compound  symmetry  case  method  remark  result  measured
cuprite-type Ag$_2$O  -  -  LDA  -  lattice constant a 4.637 Å  a = 4.73 Å (cuprite type)
In2NP  Pmc21  (110) surface, 16.6 Å film  WC  doubtful: it includes the strain energy of another functional's geometry  surface energy 0.72 J/m2  -
Pt2Se3Te  P3m1  sheet, 2 layers  PBE+D3(BJ)  -  cleavage energy 0.82 J/m2  -
VWSi$_4$(010) surface  Cmmm  15.6 Å film  LDA (VWN)  doubtful: it includes the strain energy of another functional's geometry  surface energy 2.62 J/m2  -
AuGaAl  R-3m  (11-20) surface, 4.3 Å film  PBEsol  doubtful  density of states within about 0.2 eV of the Fermi level 0.467 states/eV per atom  -
HfVO$_4$  P2$_1$/c  -  PBEsol  -  magnetic moment 0.17 μB/atom  -
WC-type VN  P-6m2  C substituting for N, 5.56% C  PW91  doubtful  density of states within about 0.4 eV of the Fermi level 0.273 states/eV per atom  -
AlCu  C2/m  (100) surface, 3.8 Å film  LDA  -  density of states within about 0.2 eV of the Fermi level 0.512 states/eV per atom  -
Zr2HfSiO8  Cmmm  neutral Hf vacancy, 48-atom cell, from the pure elements  MACE-MPA-0 (machine-learned potential)  -  formation energy 14.19 eV  -
K(110) surface  Im$\bar{3}$m  14.9 Å film  PBE  -  work function 2.38 eV  work function 2.39 eV (single crystal, (110) face)
ordered Sn$_{0.25}$Si$_{0.75}$C  P$\bar{4}$3m  B$_{C}$ defect, 1 in 16  PBE  doubtful  net spin moment of the cell 0.481 μB; largest spin moment on one atom 0.092 μB  -
CuInTe$_2$  I$\bar{4}$2d  -  PBE  -  lattice constant a 6.294 Å; lattice constant c 12.64 Å; density 5.751 g/cm³; mean distance to the nearest neighbour 2.672 Å; shortest distance between two atoms 2.608 Å  a = 6.179, c = 12.36 Å (tetragonal), density 6.1 g/cm³ (chalcopyrite)
ordered Ba$_{0.5}$Sr$_{0.5}$TiO$_3$  I4mm  P$_{O}$ defect (6-fold site), 1 in 24  PBEsol  -  net spin moment of the cell 1 μB; largest spin moment on one atom 0.325 μB  -
TaIrTe$_4$  -  Nb$_{Ta}$ defect in a sheet, 25% Nb  PBEsol  -  ionization potential 4.45 eV  -
Au$_4$Cu(10$\bar{1}$1) surface  R$\bar{3}$m  7.6 Å film  PBE  -  work function 5.04 eV  -
ordered Ga$_{0.75}$Al$_{0.25}$N  Amm2  Va$_{N}^{×}$ defect (next to 4 Ga), 32-atom cell  PBEsol  doubtful  net spin moment of the cell 0.160 μB; largest spin moment on one atom 0.013 μB  -